Simulation summary

formula  case  method  remark  E<sub>FS</sub>^seg, bulk CoSi<sub>2</sub> substitutional site to CoSi<sub>2</sub> fracture surface (negative if bound) [eV]
substitutional Al on the Si site at the Si-terminated CoSi<sub>2</sub>(111)/Ta-terminated WC-type TaN(0001) coincidence interface  solute coverage 1 atom per 0.86 nm², 7:12 coincidence cell, 10.9° rotation, TaN strained -2.2% and -2.2%  r2SCAN  not checked against measurements; an idealized interface, with no sites tried inside the TaN; the conductor would break within itself first  -0.05